First-principles data

Zr at the Rh(111)/α-quartz SiO₂(0001) coincidence interface with O-terminated SiO₂, preferred site, area per solute 0.81 nm², surface cell ratio 13:4, relative rotation 13.9°, residual SiO₂ strain -1.5% / -1.5% by r²SCAN (remark: an idealized interface, with no sites tried inside the SiO2) => smallest Zr-O spacing around the Zr solute 2.02 Å, smallest Zr-Rh spacing around the Zr solute 2.45 Å, Zr solute charge from Bader analysis 2.35 e, Voronoi atomic volume of segregated Zr 12.2 Å3